First-principles data

We ran hybrid DFT (HSE06) on SnFeLaSrO6 (Pc) (remark: not the ground state) and found that its a-axis length is 5.627 Å, its unit cell dimension b is 5.675 Å and its lattice parameter c is 9.748 Å.
We ran r2SCAN+D3(BJ) on SrAs2F8 (C2/m) and found that its a-axis length is 10.54 Å, its unit cell dimension b is 5.335 Å, its lattice parameter c is 5.786 Å, its density ρ is 3.975 g/cm^3, its mean nearest-neighbour distance is 1.906 Å and its average distance between Sr and its 14 nearest neighbours is 3.031 Å.
When Cr at the Ni position (6-fold site) in Ni5MnSe8 (I-4m2) (1 in 10) is calculated with DFT (PBEsol), the a-axis length is 7.016 Å, the lattice parameter c is 9.924 Å, the mean dopant–neighbour distance over the 6 closest atoms is 2.454 Å and the relative change in volume per atom is 2.445 %.
When W2Ta2S7Te (P1) is calculated with r2SCAN+D3(BJ), the a-axis length is 3.234 Å, the unit cell dimension b is 5.716 Å and the lattice parameter c is 13.12 Å.
We ran DFT (r2SCAN) on Ge at the Si position (site 2 of 2) in Pt2TiZrSi2 (P-4m2) (1 in 8) and found that its a-axis length is 4.240 Å, its lattice parameter c is 6.004 Å, its mean dopant–neighbour distance over the 4 closest atoms is 2.676 Å and its relative change in volume per atom is 0.390 %.
When Tl6SBr4 (P4/mnc) is calculated with DFT (r2SCAN), the a-axis length is 8.812 Å and the lattice parameter c is 9.437 Å.
We ran DFT (r2SCAN) on WC-type MoP and found that its a-axis length is 3.235 Å and its lattice parameter c is 3.181 Å. Experiment gives it a = 3.23, c = 3.2 Å (WC type).
We ran DFT (r2SCAN) on Al11FeLa (P-1) and found that its a-axis length is 5.157 Å, its unit cell dimension b is 6.796 Å and its lattice parameter c is 7.162 Å.